* hcp Sc: PBEsol (ρλ)_ab 13.54 10⁻¹⁶ Ω m², c-axis resistivity–mean free path product 5.100 10⁻¹⁶ Ω m²
* TiAgAl$_2$ (P4/mmm): PBEsol (ρλ)_ab 17.37 10⁻¹⁶ Ω m², c-axis resistivity–mean free path product 10.12 10⁻¹⁶ Ω m²
* TaPbSe2 (P-6m2), at 1 GPa: PBEsol (ρλ)_ab 13.74 10⁻¹⁶ Ω m², c-axis resistivity–mean free path product 54.26 10⁻¹⁶ Ω m²
* stumpflite (PtSb): PBE (ρλ)_ab 10.12 10⁻¹⁶ Ω m², c-axis resistivity–mean free path product 11.01 10⁻¹⁶ Ω m²